DFT results

Task: estimate the DFT-PBEsol result for Fe_3 on OH-covered monoclinic HfO2(-111) (terminal OH: 2.3 nm⁻², bridging OH: 2.3 nm⁻²) (lowest total energy among the structures sampled, no cluster-surface reaction) (remark: the same calculation in r2SCAN+rVV10 missed its lab check; may include a change of the surface itself; rests on an intact structure that is metastable against reacting with the surface).
Answer: energy cost of splitting off one atom as an isolated adatom 1.73 eV